Compound	Space group	System	Functional	Result
HfWSi2C4	P3m1	-	DFT (PBEsol)	lowest ω_opt(Γ) (< 0 if imaginary) 50.37 cm^-1
defect chalcopyrite cadmium aluminum selenide	-	on the lattice of MgAl2Se4	SOGGA	lowest ω_opt(Γ) (< 0 if imaginary) 64.27 cm^-1; average ε∞ 6.663; direction-averaged n(0) 2.581; birefringence (ne − no) -0.027